[r2SCAN+rVV10] HfW17Se36 (space group P-6m2): density = 9.08 g/cm3, energy above the lowest-energy combination of other phases = 32 meV/atom, cohesive energy per atom = 5.20 eV per atom, DOS at EF = 0.20 per eV per atom
[DFT-r2SCAN] SrPdAl6 (space group P4/mmm): density = 3.70 g/cm3, energy above the lowest-energy combination of other phases = -4 meV/atom, cohesive energy per atom = 3.86 eV per atom, DOS at EF = 0.24 per eV per atom